{"formula": "N_O in low-density a-InGaZnO4 (4.75 g/cm³)", "case": "at an O site originally bonded to Ga at 1.82 Å, In at 2.07 Å, In at 2.17 Å", "xc": "HSE06", "remark": "a learned potential made the glass; not checked against measurements, and a related check on crystals missed; one site in one model", "energy change on filling the oxygen vacancy from ½N2 (charge 0 before and -1 after, Fermi level at the conduction band edge, negative if favourable) [eV]": 0.92, "energy change on filling the oxygen vacancy from ½N2 (charge +2 before and -1 after, Fermi level at the conduction band edge, negative if favourable) [eV]": -1.04}